r2SCAN+SOC run on cubic Ni2Nb (space group Fd-3m) finished: DOS within ~0.2 eV of E_F = 1.659 states/eV per atom
rVV10 run on monoclinic C6H2Cl2O4 (space group P21/c) finished: enthalpy of formation = -0.59 eV per atom
r²SCAN run on Hf2AlN (space group R-3m) finished: mean atomic volume = 15.6 A^3/atom
r²SCAN run on orthorhombic In6NiCo5 (space group Cmmm) finished: magnetic moment per atom = 0.40 μB per atom